Computed values

| Compound | Space group | Functional | Result |
|---|---|---|---|
| ZrGe2N4 | P-3m1 | r2SCAN+rVV10 | volume 12 Å^3/atom |
| PtLi2H6 | Fm-3m | r2SCAN | magnetic moment per atom 0.0 μB/atom |